{"formula": "low-density amorphous InGaZnO4 (4.75 g/cm³)", "case": "metal with the most spin at an O vacancy holding one H (charge 0; with one electron trapped on metals)", "xc": "HSE06 on r²SCAN geometries", "remark": "not checked against measurements; a learned potential made the glass; this method's Ga and In couplings were 30 to 70% too small in two measured radicals; the isotropic part lacks core polarization; such forms are almost never the stable ones; some sites may ionize in a larger cell", "isotropic ¹¹⁵In hyperfine coupling (mean over 9 sites where that is In) [MHz]": 6281, "isotropic ¹¹⁵In hyperfine coupling (lowest of 9 sites where that is In) [MHz]": 4700, "isotropic ¹¹⁵In hyperfine coupling (highest of 9 sites where that is In) [MHz]": 8192, "scatter (1σ) of the isotropic ¹¹⁵In hyperfine coupling (over 9 sites where that is In) [MHz]": 1247, "isotropic ¹¹⁵In hyperfine coupling (mean over the 4 sites where it's bonded to 3 O) [MHz]": 6800, "isotropic ¹¹⁵In hyperfine coupling (mean over the 3 sites where it's bonded to 4 O) [MHz]": 5949}